Relaxed structures from a DFT study of the aqueous equilibrium [Hf(OH)2(H2O)6]²⁺ + C6H6O3 ⇌ [Hf(C6H5O3)(OH)(H2O)4]²⁺ + 3 H2O; ligand, in any protonation state: maltolate

They can include metastable forms and fragments. Learned potentials proposed many of the starting structures.

A dissolved species (6 C, 14 H, 1 Hf and 8 O atoms, charge +2, singlet), relaxed in B3LYP-D4 in a continuum of water:
29
pbc="F F F"
Hf 1.074 0.841 0.67
C -2.627 -0.333 -2.705
C -2.357 -0.86 -1.345
O -3.223 -1.813 -0.93
C -3.135 -2.406 0.26
C -2.155 -2.092 1.159
C -1.216 -1.102 0.787
O -0.231 -0.692 1.513
C -1.336 -0.48 -0.5
O -0.415 0.435 -0.768
H -3.645 0.086 -2.758
H -1.901 0.448 -2.959
H -2.559 -1.144 -3.449
H -3.919 -3.147 0.417
H -2.107 -2.594 2.125
O 1.513 2.038 -1.193
O 0.283 2.329 1.607
O 2.346 -0.74 -0.333
O 3.121 1.837 1.001
O 2.068 -0.098 2.456
H 1.017 1.785 -1.99
H 2.418 2.259 -1.467
H 0.052 3.123 2.097
H 2.513 -0.709 -1.29
H 3.144 -1.104 0.085
H 3.885 1.521 0.489
H 3.153 2.808 0.973
H 1.523 -0.609 3.078
H 2.716 0.411 2.97

A dissolved species (6 C, 16 H, 1 Hf and 9 O atoms, charge +2, singlet), relaxed in B3LYP-D4 in a continuum of water:
32
pbc="F F F"
Hf 1.254 -0.594 -0.614
C -3.733 -0.159 0.613
C -2.58 0.703 0.976
O -2.903 1.763 1.756
C -1.998 2.645 2.182
C -0.675 2.543 1.863
C -0.268 1.454 1.049
O 0.937 1.227 0.669
C -1.266 0.519 0.603
O -0.824 -0.474 -0.155
H -4.494 0.426 0.071
H -4.208 -0.566 1.521
H -3.4 -0.989 -0.02
H -2.438 3.43 2.797
H 0.041 3.279 2.228
O 1.165 1.155 -2.038
O 0.551 -2.761 -0.239
O 1.758 -1.24 1.492
O 2.717 -1.609 -1.579
O 0.134 -1.181 -2.544
O 3.241 0.479 -0.162
H 1.262 0.978 -2.988
H 2.564 -2.409 -2.1
H 2.378 -0.698 2.008
H -0.411 -2.837 -0.12
H 0.409 -1.998 -2.99
H 3.2 1.418 0.085
H 2.001 -2.17 1.633
H 3.93 0.385 -0.839
H 1.683 1.952 -1.836
H -0.829 -1.242 -2.426
H 0.801 -3.429 -0.897

A dissolved species (6 C, 18 H, 1 Hf and 10 O atoms, charge +2, singlet), relaxed in B3LYP-D4 in a continuum of water:
35
pbc="F F F"
Hf 0.95 1.108 -0.418
C 0.211 -3.135 1.228
C -1.077 -2.54 0.781
O -2.145 -3.358 0.904
C -3.37 -2.968 0.541
C -3.607 -1.733 0.03
C -2.532 -0.799 -0.138
O -2.715 0.365 -0.621
C -1.217 -1.262 0.274
O -0.152 -0.481 0.171
H 0.917 -3.202 0.383
H 0.678 -2.506 2.002
H 0.048 -4.141 1.633
H -4.12 -3.743 0.704
H -4.62 -1.447 -0.257
O 1.236 1.891 1.713
O 3.063 2.152 -0.267
O 2.443 -0.32 0.66
O 0.901 3.25 -1.189
O 1.843 0.359 -2.057
O -0.622 1.158 -2.099
O -1.002 2.138 0.399
H -1.494 0.834 -1.751
H 2.758 0.049 -2.023
H 2.129 -1.239 0.662
H 1.813 1.395 2.317
H -1.79 1.598 0.122
H 1.762 3.626 -1.439
H 3.789 1.784 -0.795
H -0.366 0.569 -2.827
H 3.357 -0.345 0.331
H 3.441 2.371 0.6
H -1.184 3.057 0.149
H 0.274 3.455 -1.903
H 0.402 2.062 2.181

A dissolved species (6 C, 14 H, 1 Hf and 8 O atoms, charge +2, singlet), relaxed in B3LYP-D4 in a continuum of water:
29
pbc="F F F"
Hf -0.894 0.651 -1.034
C 3.199 -1.843 0.835
C 1.807 -1.754 1.339
O 1.579 -2.447 2.479
C 0.388 -2.489 3.076
C -0.699 -1.826 2.582
C -0.526 -1.078 1.393
O -1.445 -0.395 0.798
C 0.764 -1.056 0.769
O 0.836 -0.336 -0.343
H 3.306 -1.256 -0.085
H 3.465 -2.893 0.626
H 3.905 -1.463 1.592
H 0.395 -3.099 3.979
H -1.661 -1.879 3.091
O 0.829 1.146 -2.415
O -0.189 2.495 0.072
O -2.88 1.4 -0.305
O -1.621 -0.667 -2.242
O -1.669 2.247 -2.501
H -0.779 3.247 0.246
H 1.715 0.913 -2.09
H -3.132 1.312 0.629
H -1.276 3.135 -2.472
H -2.027 -1.139 -2.975
H 0.698 2.859 -0.085
H 0.9 2.001 -2.87
H -1.718 1.997 -3.439
H -3.271 2.218 -0.652

A dissolved species with 12 outer waters (6 C, 38 H, 1 Hf and 20 O atoms, charge +2, singlet), relaxed in B3LYP-D4 in a continuum of water:
65
pbc="F F F"
Hf -0.856 -0.17 0.323
C -5.145 -0.893 -2.512
C -4.609 -1.668 -1.365
O -5.375 -2.719 -0.993
C -5.055 -3.528 0.017
C -3.926 -3.347 0.762
C -3.081 -2.262 0.425
O -1.993 -1.949 1.039
C -3.436 -1.424 -0.68
O -2.579 -0.447 -0.948
H -6.244 -0.876 -2.479
H -4.761 0.135 -2.487
H -4.837 -1.351 -3.467
H -5.79 -4.319 0.168
H -3.692 -4.018 1.588
O -0.81 1.405 -1.257
O -1.722 1.111 1.611
O 0.249 -1.516 -1.022
O 1.077 0.903 0.527
O 0.264 -1.105 1.97
H -1.196 1.23 -2.148
H -0.025 1.997 -1.381
H -2.446 1.718 1.405
H 0.379 -1.284 -1.995
H 1.095 -1.951 -0.707
H 1.944 0.607 0.126
H 1.174 1.835 0.846
H -0.064 -1.862 2.521
H 0.949 -0.606 2.496
O 1.403 3.303 1.673
H 0.797 3.073 2.428
H 1.108 4.158 1.326
O 5.502 1.273 0.642
H 5.967 1.992 0.186
H 6.201 0.667 0.936
O 0.594 -0.844 -3.536
H 1.281 -0.141 -3.466
H -0.25 -0.377 -3.713
O -0.135 2.171 3.587
H -0.758 1.773 2.929
H 0.537 1.471 3.732
O 2.592 -2.495 -0.252
H 3.012 -1.6 -0.314
H 2.588 -2.711 0.693
O 1.939 0.233 3.55
H 2.299 -0.25 4.309
H 2.667 0.829 3.225
O 3.336 0.091 -0.589
H 3.233 0.392 -1.523
H 4.147 0.518 -0.231
O 2.579 1.026 -3.058
H 2.165 1.844 -2.695
H 3.181 1.319 -3.759
O 3.711 2.07 2.668
H 3.041 2.64 2.235
H 4.338 1.81 1.96
O -1.925 0.362 -3.483
H -2.39 -0.072 -2.733
H -2.609 0.763 -4.038
O 1.279 3.064 -1.74
H 1.04 3.889 -2.193
H 1.732 3.339 -0.925
O -0.865 -3.215 3.206
H -1.534 -2.993 2.523
H -1.292 -3.015 4.054

A dissolved species with 12 outer waters (6 C, 38 H, 1 Hf and 20 O atoms, charge +2, singlet), relaxed in B3LYP-D4 in a continuum of water:
65
pbc="F F F"
Hf -0.418 -0.201 0.452
C -4.021 -1.177 -3.123
C -3.858 -1.72 -1.751
O -4.803 -2.619 -1.384
C -4.812 -3.211 -0.19
C -3.866 -2.953 0.759
C -2.845 -2.022 0.439
O -1.887 -1.668 1.218
C -2.855 -1.409 -0.858
O -1.865 -0.557 -1.083
H -5.088 -1.084 -3.372
H -3.539 -0.194 -3.201
H -3.553 -1.848 -3.864
H -5.648 -3.902 -0.074
H -3.902 -3.45 1.728
O -0.102 1.311 -1.187
O -1.269 1.279 1.507
O 0.794 -1.791 -0.518
O 1.662 0.614 0.774
O 0.327 -1.074 2.343
H -0.28 0.988 -2.116
H 0.694 1.906 -1.237
H -1.595 2.082 1.055
H 1.11 -1.639 -1.457
H 1.594 -2.124 -0.014
H 2.292 0.519 0.017
H 1.738 1.558 1.076
H -0.242 -1.021 3.165
H 1.265 -0.941 2.622
O -0.738 2.022 4.005
H 0.225 2.108 4.082
H -0.896 1.747 3.058
O 1.77 -1.193 -2.906
H 2.273 -1.884 -3.399
H 2.426 -0.557 -2.536
O 1.936 3.228 1.365
H 2.676 3.522 1.917
H 1.132 3.722 1.683
O 3.268 0.6 -1.45
H 4.234 0.596 -1.376
H 3.008 1.539 -1.597
O -0.346 4.48 2.094
H -0.89 4.224 1.318
H -0.674 3.921 2.821
O -0.576 0.084 -3.508
H -1.2 -0.404 -2.934
H 0.265 -0.428 -3.442
O -1.139 -0.679 4.52
H -0.731 -0.987 5.343
H -1.026 0.303 4.522
O 1.995 2.997 -1.34
H 1.877 3.801 -1.867
H 2.056 3.279 -0.394
O -1.676 3.524 -0.193
H -2.545 3.698 -0.587
H -1.245 2.862 -0.77
O 2.928 -2.66 0.818
H 3.043 -2.084 1.606
H 3.737 -2.543 0.296
O 3.042 -3.186 -4.302
H 3.443 -3.86 -3.73
H 3.77 -2.886 -4.87
O 2.946 -1.008 3.072
H 3.418 -0.161 3.024
H 3.189 -1.392 3.93

A dissolved species with 12 outer waters (6 C, 40 H, 1 Hf and 21 O atoms, charge +2, singlet), relaxed in B3LYP-D4 in a continuum of water:
68
pbc="F F F"
Hf -0.215 -0.391 -0.569
C -5.111 -1.172 0.989
C -4.189 -0.043 1.272
O -4.725 0.928 2.051
C -4.044 2.015 2.414
C -2.75 2.222 2.037
C -2.125 1.24 1.224
O -0.91 1.289 0.812
C -2.892 0.095 0.824
O -2.268 -0.771 0.036
H -5.634 -1.475 1.908
H -4.551 -2.026 0.588
H -5.872 -0.874 0.247
H -4.636 2.69 3.032
H -2.22 3.119 2.355
O -1.023 1.186 -1.875
O -0.469 -2.653 -0.067
O 0.649 -0.799 1.421
O 1.468 -1.34 -1.435
O -1.008 -1.298 -2.515
O 1.433 1.162 -0.596
H -0.773 1.188 -2.844
H 1.919 -0.789 -2.092
H 1.224 -0.142 1.904
H -1.406 -2.837 0.104
H -0.667 -2.184 -2.74
H 1.307 2.113 -0.333
H 1.051 -1.686 1.615
H 2.32 0.891 -0.232
H -1.073 2.143 -1.584
H -1.998 -1.335 -2.609
H -0.177 -3.278 -0.773
O 2.449 0.672 2.778
H 3.106 0.663 2.046
H 2.721 -0.047 3.399
O -0.182 1.343 -4.392
H 0.769 1.423 -4.129
H -0.247 0.499 -4.865
O 3.532 -2.205 -0.033
H 2.749 -1.949 -0.608
H 4.112 -2.751 -0.584
O 0.686 2.765 2.579
H 1.388 2.113 2.8
H 0.076 2.238 2.019
O 0.578 -3.651 -2.351
H 1.161 -2.876 -2.128
H 1.153 -4.381 -2.623
O 2.088 -2.97 2.098
H 2.709 -2.871 1.331
H 1.76 -3.881 2.071
O 1.244 3.745 0.147
H 1.167 3.576 1.123
H 2.026 4.302 0.013
O 3.829 0.46 0.421
H 3.928 -0.509 0.247
H 4.626 0.89 0.076
O -1.162 3.739 -1.152
H -1.161 4.33 -1.92
H -0.296 3.89 -0.704
O -3.659 -1.27 -2.293
H -3.371 -1.178 -1.357
H -4.094 -2.135 -2.344
O 2.282 1.7 -3.276
H 2.018 1.505 -2.352
H 2.991 1.069 -3.474
O 3.099 -1.557 4.249
H 2.562 -1.702 5.043
H 2.734 -2.175 3.573

A dissolved species with 12 outer waters (6 C, 40 H, 1 Hf and 21 O atoms, charge +2, singlet), relaxed in B3LYP-D4 in a continuum of water:
68
pbc="F F F"
Hf -0.27 0.103 0.469
C -5.003 1.941 1.43
C -3.701 2.315 2.035
O -3.784 3.275 2.988
C -2.718 3.734 3.643
C -1.459 3.268 3.4
C -1.301 2.26 2.415
O -0.185 1.721 2.078
C -2.466 1.783 1.721
O -2.252 0.847 0.817
H -4.854 1.173 0.661
H -5.482 2.822 0.971
H -5.688 1.55 2.2
H -2.975 4.503 4.371
H -0.606 3.662 3.952
O 0.382 1.928 -0.615
O -1.62 -1.76 0.478
O -0.089 -1.013 2.412
O 0.877 -1.116 -0.731
O -1.377 0.188 -1.585
O 1.915 0.268 1.121
H 0.572 1.816 -1.595
H 0.448 -1.478 -1.521
H 0.541 -0.669 3.103
H -2.3 -1.873 -0.233
H -0.915 -0.314 -2.3
H 2.151 0.933 1.803
H 0.094 -1.977 2.289
H 2.577 0.388 0.392
H 1.148 2.444 -0.254
H -2.27 -0.22 -1.56
H -1.148 -2.608 0.621
O 1.508 -0.037 4.354
H 2.025 0.716 4.014
H 2.167 -0.667 4.685
O 2.302 2.412 2.884
H 1.328 2.382 2.738
H 2.631 2.877 2.087
O -0.282 -1.538 -3.441
H 0.573 -2.018 -3.473
H -0.981 -2.222 -3.511
O 0.997 1.664 -3.18
H 1.722 0.995 -3.243
H 0.258 1.278 -3.675
O 2.267 -3.265 -0.344
H 3.135 -3.105 0.057
H 1.819 -2.362 -0.404
O -2.482 -3.282 -3.514
H -2.344 -4.206 -3.25
H -2.958 -3.33 -4.359
O 0.191 -3.572 1.487
H 0.989 -3.641 0.911
H 0.107 -4.419 1.949
O 2.255 -2.737 -3.133
H 2.349 -3.08 -2.214
H 2.681 -3.39 -3.709
O 3.778 0.835 -0.75
H 3.582 0.476 -1.653
H 4.679 0.551 -0.538
O 2.676 3.188 0.179
H 3.226 2.478 -0.226
H 2.907 4.005 -0.287
O -3.418 -1.658 -1.51
H -3.214 -2.276 -2.252
H -4.368 -1.733 -1.335
O 3.084 -0.122 -3.2
H 2.836 -1.081 -3.208
H 3.733 -0.009 -3.911
